{"formula": "TaNbO5", "sg": "Cmcm", "case": "at a pressure of 2 GPa", "xc": "PBEsol", "remark": "doubtful: this method may have relaxed the cell to another structure than the given one", "volume per atom [Å^3/atom]": 18}